C₁₄H₁₃N₃O₂ (No. 2) | r2SCAN+rVV10 | mean electron mass: 12.00 electron masses
Mg₃Ag₄Zn₂In₂ (No. 164) | DFT (r2SCAN) | energy of formation: -0.10 eV per atom
BaSrCaWO₆ (No. 2) | r2SCAN shifted to the HSE06 gap | refractive index at long wavelengths: 2.03 | electronic permittivity: 4.11 | refractive index at 589 nm: 2.08 | birefringence at long wavelengths: 0.014 | birefringence at 589 nm: 0.014 | Abbe number: 28
ScW₂ (No. 227) | DFT (r2SCAN) | electrons per atom (filled shells, Sc 3d): 1.8 | band centre from the Fermi level (filled shells, Sc 3d): -1.24 eV | electrons per atom (filled shells, W 5d): 5.1 | band centre from the Fermi level (filled shells, W 5d): -2.03 eV